Simulation summary

1. V2Se2BrCl [Pm, monoclinic]: SOGGA11-X calculated band-gap energy 2.57 eV
2. calcium iridium aluminum silicide (Ca2Ir2AlSi) [P4mm, tetragonal]: DFT-r2SCAN electrical resistivity at 300 K 27.9 μΩ cm
3. cadmium vanadium telluride (CdV2Te4) [C2/m, monoclinic]: DFT-HSE06 D(E) averaged from about 0.2 eV below to about 0.2 eV above E_F 0.086 states/eV per atom, spin polarisation near the Fermi level 17.00 %, largest single-site spin moment (m_max) 2.270 μ_B
4. lutetium silicide (LuSi) [Cmcm, orthorhombic], at the lattice parameters of ScSi: DFT (LDA) D(E) averaged from about 0.2 eV below to about 0.2 eV above E_F 0.446 states/eV per atom, average electron speed at the Fermi level 4.997 10⁵ m/s
5. magnesium silver tin selenide (MgAg2SnSe4) [I-4, tetragonal]: PET-MAD-S 1.6 (machine-learned potential) (remark: without LO-TO splitting) highest-frequency Γ mode without LO–TO splitting 281 cm⁻¹
6. potassium thallium tantalum oxide (KTl2TaO4) [Cm, monoclinic], under biaxial strain of -1% in the (001) plane: DFT-r2SCAN V/N 20.9 Å3/atom
7. platinum telluride (Pt2Te) [P6_3/mmc, hexagonal], +3% uniaxial strain parallel to [1-100]: DFT-HSE06 D(E) averaged from about 0.2 eV below to about 0.2 eV above E_F 0.418 states/eV per atom, strain energy per atom 6.137 meV atom⁻¹, uniaxial tensile stress (negative in compression) 3.375 GPa
8. magnesium cadmium selenide (MgCdSe2) [P4/mmm, tetragonal]: DFT-HSE06 calculated band-gap energy 0.38 eV